DFT results

* SiGe$_{7}$ (space group P3m1, trigonal), Si$_{Ge}^{0}$ (site 3 of 7), Si-rich environment, 72 atoms per supercell: PET-OMat-S (machine-learned potential) formation energy 0.04 eV
* Li$_{2}$TaNbO$_{6}$ (space group R3, rhombohedral), Zr$_{Ta}$, substituted fraction x = 1/4: DFT-PBEsol net spin moment of the cell 1 μB, largest spin moment on one atom 0.088 μB